DFT results

| Formula | Functional | Remark | Result |
|---|---|---|---|
| film of cubic Mo₃Ge (100) on Ruddlesden-Popper Ba₂ZrS₄ (001) | r2SCAN+rVV10 with HSE06 band edges | this method failed a lab check: a barrier's change between two metals on one substrate | n-type barrier height -1.21 eV; p-type barrier height 2.58 eV |
| Cmcm TiSi2(010) on Pnma Cd2GeAs4(101), fit 3 | r2SCAN+rVV10 | this method failed a lab check: work of separation | work of separation W_sep 1.61 J m⁻² |
| trigonal ZrTe₂ (0001) on a X₁-La₂SiO₅ (101̄) substrate | r2SCAN+rVV10 | - | closest atomic contact across the interface 2.92 Å; interfacial dipole energy 0.0388 eV |
| cubic PbTe (100) on a cubic Rb₂SnCl₆ (100) substrate | r2SCAN+rVV10 | - | work of separation W_sep 0.171 J m⁻²; closest atomic contact across the interface 3.36 Å; interfacial dipole energy 0.264 eV |
| P63/mmc Sr(0001) on I-42d SiO2(101), fit 2 | r2SCAN+rVV10 with HSE06 band edges | this method failed a lab check: a barrier's change between two metals on one substrate | n-type barrier height 1.61 eV; p-type barrier height 6.21 eV |
| orthorhombic K₂PtS₂ (011) on a cubic ZnS (110) substrate | r2SCAN+rVV10 | - | work of separation W_sep 0.351 J m⁻²; closest atomic contact across the interface 2.43 Å; interfacial dipole energy -1.82 eV |
| tetragonal Ta₂Si (101) on a cubic TiN (100) substrate | r2SCAN+rVV10 | - | work of separation W_sep 2.76 J m⁻²; closest atomic contact across the interface 2.08 Å; contact potential 1.22 eV |
| film of orthorhombic Ti₉Se₂ (010) on fergusonite GdNbO₄ (110) | r2SCAN+rVV10 with HSE06 band edges | this method failed a lab check: a barrier's change between two metals on one substrate; 4f levels left out | n-type barrier height 1.07 eV; p-type barrier height 4.12 eV |